crystal, space group, method, formation energy from the elements [eV/atom]
tetragonal AgNi₂AlTe₄, I4̄2m, r2SCAN+rVV10, -0.15
orthorhombic VSn₂, Fddd, MACE-MPA-0 (machine-learned potential), -0.06